DFT results

When the reaction Si-H* + HfCl4 → Si-Cl* + HfHCl3 on α-cristobalite SiO$_{2}$(101) (Si-H coverage 4.9 nm⁻²) (1.63 nm² surface unit cell, gas-phase pressure of 10 Pa) is calculated with transition-state theory on optB88-vdW//r2SCAN+rVV10 (remark: r2SCAN+rVV10 missed its lab check on sticking probabilities), the lg(r$_{net}$ / s⁻¹) per site, competing pathways excluded, T = 150 °C is -9.0, the lg(r$_{net}$ / s⁻¹) per site, competing pathways excluded, T = 250 °C is -7.4, the lg(r$_{net}$ / s⁻¹) per site, competing pathways excluded, T = 350 °C is -6.3 and the lg(r$_{net}$ / s⁻¹) per site, competing pathways excluded, T = 450 °C is -5.4.
We ran transition-state theory on HSE06-D3(BJ)//r2SCAN+rVV10 on the reaction Ru(chd)(CO)3 → Ru(chd)(CO)2* + CO (Ru(chd)(CO)3 = tricarbonyl(1,3-cyclohexadiene)ruthenium) on NH$_{2}$/NH-terminated amorphous Si$_{3}$N$_{4}$ (4.3 NH$_{2}$/nm², 4.3 NH/nm²) (1.16 nm² surface unit cell, gas-phase pressure of 10 Pa) (remark: r2SCAN+rVV10 missed its lab check on sticking probabilities; its edge-sharing tetrahedra may be unusually reactive; one patch of a glass that a learned potential made; the slab has a lower form) and found that its lg(r$_{net}$ / s⁻¹) per site, competing pathways excluded, T = 150 °C is -11.0, its lg(r$_{net}$ / s⁻¹) per site, competing pathways excluded, T = 250 °C is -9.0, its lg(r$_{net}$ / s⁻¹) per site, competing pathways excluded, T = 350 °C is -7.7 and its lg(r$_{net}$ / s⁻¹) per site, competing pathways excluded, T = 450 °C is -6.7.
When the reaction RuCpEt(CO)2 → Ru(C5H5)Et(CO)* + CO* (RuCpEt(CO)2 = dicarbonyl(cyclopentadienyl)(ethyl)ruthenium) at a full inhibitor layer of aniline (bound by aniline → C6H6N* + ½ H2; 1.9 per nm²) on bare Ru(0001) (1.57 nm² cell, gas at 10 Pa) is calculated with transition-state theory on optB88-vdW//r2SCAN+rVV10 (remark: not checked against measurements; the inhibitors move aside, over an unknown barrier; the product can fall back, so it assumes a further step that takes 1 s; with estimated vibrations), the lg(r$_{net}$ / s⁻¹) per site, competing pathways excluded, T = 150 °C is 3.2, the lg(r$_{net}$ / s⁻¹) per site, competing pathways excluded, T = 250 °C is 1.2 and the lg(r$_{net}$ / s⁻¹) per site, competing pathways excluded, T = 350 °C is -1.3.
When the reaction aniline → NHPh* + H* (by N-H scission) on Cu(110) (clean surface) (1.08 nm² surface unit cell, gas-phase pressure of 10 Pa) is calculated with transition-state theory on rev-vdW-DF2//r2SCAN+rVV10 (remark: this method missed its lab check on sticking probabilities; assumes that the H is carried off), the lg(r$_{net}$ / s⁻¹) per site, competing pathways excluded, T = 150 °C is 0.8, the lg(r$_{net}$ / s⁻¹) per site, competing pathways excluded, T = 250 °C is 0.7, the lg(r$_{net}$ / s⁻¹) per site, competing pathways excluded, T = 350 °C is 0.6 and the lg(r$_{net}$ / s⁻¹) per site, competing pathways excluded, T = 450 °C is 0.4.
We ran transition-state theory on HSE06-D3(BJ)//r2SCAN+rVV10 on the reaction O-H* + butanal → O-(butanal·H)* on amorphous HfO$_{2}$ surface with an OH density of 6.7 nm⁻² (1.19 nm² surface unit cell, gas-phase pressure of 10 Pa) (remark: r2SCAN+rVV10 missed its lab check on sticking probabilities; includes a surface proton's move; one patch of a glass that a learned potential made; other bonds change too; the product can fall back, so it assumes a further step that takes 1 s; with estimated vibrations) and found that its lg(r$_{net}$ / s⁻¹) per site, competing pathways excluded, T = 150 °C is -6.0, its lg(r$_{net}$ / s⁻¹) per site, competing pathways excluded, T = 250 °C is -7.3, its lg(r$_{net}$ / s⁻¹) per site, competing pathways excluded, T = 350 °C is -8.3 and its lg(r$_{net}$ / s⁻¹) per site, competing pathways excluded, T = 450 °C is -9.0.
We ran transition-state theory on rev-vdW-DF2//r2SCAN+rVV10 on the reaction MoCl5 → MoCl4* + Cl* at a full inhibitor layer of butanoic acid (bound by nPrCOOH + OH* → C4H7O2* + H2O; 4.5 per nm²) on amorphous Al$_{2}$O$_{3}$ surface with an OH density of 7.2 nm⁻² (1.11 nm² surface unit cell, gas-phase pressure of 10 Pa) (remark: not checked against measurements; from a constrained structure, not a true saddle; one patch of a glass that a learned potential made; the final products' energy is unknown; the slab has a lower form; with estimated vibrations) and found that its lg(r$_{net}$ / s⁻¹) per site, competing pathways excluded, T = 250 °C is -30.1, its lg(r$_{net}$ / s⁻¹) per site, competing pathways excluded, T = 400 °C is -23.9 and its lg(r$_{net}$ / s⁻¹) per site, competing pathways excluded, T = 550 °C is -20.0.
When the reaction [CH3O3S]* + HfCp(NMe2)3 → NMe2* + [CH3O3S]Hf(C5H5)(NMe2)2* (HfCp(NMe2)3 = (cyclopentadienyl)tris(dimethylamido)hafnium) at a full inhibitor layer of methanesulfonic acid (bound by MeSO3H → CH3SO3* + ½ H2; 6.1 per nm²), less one molecule per cell, on W(110) (clean surface) (1.48 nm² surface unit cell, gas-phase pressure of 10 Pa) is calculated with transition-state theory on r2SCAN+rVV10 (remark: not checked against measurements; a lower path may exist; from a constrained structure, not a true saddle; the final products' energy is unknown; with estimated vibrations), the lg(r$_{net}$ / s⁻¹) per site, competing pathways excluded, T = 150 °C is -64.3, the lg(r$_{net}$ / s⁻¹) per site, competing pathways excluded, T = 250 °C is -53.4 and the lg(r$_{net}$ / s⁻¹) per site, competing pathways excluded, T = 350 °C is -45.9.